Computed values

[harmonic transition-state theory on rev-vdW-DF2] the reaction Si2H6* → 2 SiH3* on Si-terminated PtSi(011) (axes b < a < c) precovered with 3.8 CH3 per nm², 1.58 nm² cell (remark: this method missed its lab check on clean surfaces' barriers): log10 of the forward rate constant in s⁻¹ (200 °C) = 5.2, log10 of the forward rate constant in s⁻¹ (300 °C) = 6.4, log10 of the forward rate constant in s⁻¹ (400 °C) = 7.2, log10 of the backward rate constant in s⁻¹ (300 °C, per site at unit coverages) = -5.2, log10 of the reaction probability per collision from the gas (300 °C, if the layer doesn't block it) = -5.2
[r2SCAN meta-GGA] a-In–Ga–Zn–O with cation ratio In:Ga:Zn = 2:1:2, O atom (bonded to 3 In; 3.03 Å from the defect) at an O vacancy holding one H (charge +1; as H on metal; the missing O was bonded to 2 Ga and 1 Zn; nearest metals Ga at 1.7 Å, Zn at 2.1 Å, Ga at 2.8 Å, Zn at 2.9 Å and In at 3.4 Å) (remark: not checked against measurements; a learned potential made the glass; includes a lasting rearrangement of the glass; without the cell's charged background, about 0.2 eV higher per unit of positive charge; with the core hole its sign may differ): initial-state O 1s binding-energy shift (relative to its element's mean in the defect-free film) = -0.13 eV, initial-state O 1s binding-energy shift (relative to the same atom without the defect) = 0.36 eV
[r2SCAN meta-GGA] excess Mg atom in non-crystalline TaB2, optimized from starting points in the largest free-volume pockets, avg. over sites (remark: not checked against measurements; a learned potential made the glass): solution energy (against bulk Mg) = 1.32 eV
[r2SCAN meta-GGA] a-In–Ga–Zn–O with cation ratio In:Ga:Zn = 5:1:6, O atom (bonded to 2 In and 1 Zn; 3.19 Å from the defect) at two interstitial H from a split H2 (charge 0; as one H on metal and a hydroxyl; the metals nearest to either H are Zn at 1.7 Å, Zn at 1.8 Å, In at 2.7 Å, Zn at 2.7 Å and Zn at 2.7 Å) (remark: such values missed their lab check; a learned potential made the glass): quadrupole coupling C_Q of ¹⁷O = 4.55 MHz, field-gradient asymmetry η = 0.64
[HSE06 hybrid DFT] rutile titanium(IV) oxide, Mo at the Ti position, charge +1, spin 1/2, about Cs symmetry, nucleus: Ti with 6 O at 1.91 to 2.02 Å, 2.99 Å from the atom with the most spin, mean of 2 alike (remark: hardly checked against measurements for such a metal; its structure isn't quite that of the measured centre): isotropic ⁴⁷Ti hyperfine coupling a = -9.17 MHz, axial ⁴⁷Ti hyperfine coupling b (A∥ = a + 2b) = 0.33 MHz
[harmonic transition-state theory on RPBE//rev-vdW-DF2] the reaction Al(N(CH3)2)3I* → Al(N(CH3)2)3* + I* on Al-terminated D023-ZrAl3(110): log10 of the forward rate constant in s⁻¹ (200 °C) = 5.9, log10 of the forward rate constant in s⁻¹ (300 °C) = 7.1, log10 of the forward rate constant in s⁻¹ (400 °C) = 7.9, log10 of the backward rate constant in s⁻¹ (300 °C, per site at unit coverages) = 1.7
[HSE06 ΔSCF] SiO2/Si3N4, N atom (bonded to 3 Si at 1.70 to 1.71 Å; 3.3 Å from the defect's centre; 5.6 Å into the amorphous Si3N4 from the other interface) at a Si dangling bond (backed by three N) (charge -1; 6.9 Å into the amorphous Si3N4 from the interface) in a stack (remark: atoms' shifts narrowly missed their lab check; one small model of the interface): core-level N 1s binding-energy shift (relative to the mean line inside the amorphous Si3N4 without the defect) = -0.77 eV
[ωB97M-V//ωB97X-D3(BJ)] gas-phase dissociative ionization e⁻ + Cu(hfac)2 → Cu(hfac)⁺ + hfac + 2 e⁻, hfac: hexafluoroacetylacetonato (remark: not checked against measurements): thermochemical threshold energy at 0 K = 12.06 eV
[binary-encounter-Bethe (BEB) theory on G0W0 levels//ωB97X-D3(BJ)] gaseous Cu(allyl)2, name: bis(allyl)copper (remark: not checked against measurements): total electron-impact ionization cross section at 50 eV = 18.8 Å², total electron-impact ionization cross section at 70 eV = 20.1 Å², total electron-impact ionization cross section at 100 eV = 19.9 Å², total electron-impact ionization cross section at 200 eV = 16.5 Å², total electron-impact ionization cross section at 500 eV = 10.3 Å², total electron-impact ionization cross section at 1000 eV = 6.44 Å²
[LAK ΔSCF on r²SCAN geometries] amorphous In-Ga-O with In:Ga = 2:1, In atom (with a share of the trapped electrons; neighbours O at 2.15, 2.15, 2.23, 2.25 and 2.33 Å; nearest metal In at 3.07 Å; 2.63 Å from the defect) at interstitial H (charge -1; as a hydroxyl; nearest metals In at 2.6 Å, In at 2.6 Å, Ga at 2.8 Å, Ga at 2.9 Å and In at 2.9 Å) (remark: not checked against measurements; a learned potential made the glass; it may ionize in a larger cell; metals trap two of the electrons, and in HSE06 such forms are almost never as stable as charge +1; includes a lasting rearrangement of the glass; without the cell's charged background, about 0.2 eV higher per unit of positive charge): core-level In 3d binding-energy shift (relative to its element's mean in the defect-free film) = -0.59 eV
[r2SCAN meta-GGA] gallium mononitride (GaN), complex formed by B at the Ga position and Sc at the Ga position, charge 0, Cs symmetry, local vibrational mode: the 6th highest of 6, mainly a stretch of N-B, in a phonon gap: angle of the motion from the c axis (for the defect's B) = 65 degrees
[CCSD(T)//ωB97X-D3(BJ) (ωB97X-V for some structures)] insertion channel of the gas-phase SiCl2 + RuCl2(CO)3 reaction leading to Ru(SiCl3)Cl(CO)3 (remark: the same calculation in ωB97M-V missed its lab check on activation energies; its basis overbinds saddles with such heavy atoms, so the barrier is probably too low): transition-state enthalpy at 298 K (relative to the separated reactants, singlet path, step 2 of 2) = -229.0 kJ/mol
[rev-vdW-DF2] Ru(chd)(CO)3 adsorbed on Al-terminated RuAl(100) precovered with 1.2 chd per nm², 1.61 nm² cell, chd: 1,3-cyclohexadiene: shortest bond from adsorbate C to surface Al = 2.06 Å, shortest bond from adsorbate O to surface Al = 1.93 Å, longest Ru-C bond length within the adsorbate = 2.25 Å, longest C-C bond length within the adsorbate = 1.53 Å, longest C-O bond length within the adsorbate = 1.29 Å
[DD-RSH-CAM] ordered inverse spinel dizinc stannate in P4_122, B at the O position, 8d lattice site, coordination shell of 2 zinc and 2 tin atoms, mean neighbour distance 2.11 Å (remark: this charge state isn't settled): distance from the B atom to its nearest neighbour, O (charge +5) = 1.37 Å, displacement of the B atom from the lattice site (charge +5) = 1.99 Å, distance from the B atom to its nearest neighbour, O (charge +3) = 1.35 Å, displacement of the B atom from the lattice site (charge +3) = 2.61 Å, distance from the B atom to its nearest neighbour, O (charge +1) = 1.37 Å, displacement of the B atom from the lattice site (charge +1) = 2.24 Å
[r²SCAN+rVV10] α-cristobalite SiO2(101) with a single-silanol density of 4.9 nm⁻², band of the Si-O stretch of OH bonded to Si (mixed with the motion of the slab's own bonds; bend of OH bonded to Si; the higher in wavenumber of 2 such; 2 modes per cell) at the reacting site before the step O-MoCl4* + N2H4 → O-MoCl3(NHNH2)* + HCl (earlier: MoCl5 binds at O-H and loses Cl as HCl), 1.6 nm² supercell (remark: such values missed their lab check in r2SCAN+rVV10): harmonic wavenumber of the band's lowest mode = 963 cm-1, harmonic wavenumber of the band's highest mode = 969 cm-1
[HSE06 on r²SCAN geometries] amorphous In-Ga-Zn oxide (In:Ga:Zn = 5:1:3), Ga atom (bonded to 4 O at 1.84 to 1.88 Å), defect-free, quenched sample 5 (remark: such values missed their lab check; a learned potential made the glass): quadrupole coupling C_Q of ⁷¹Ga = 9.0 MHz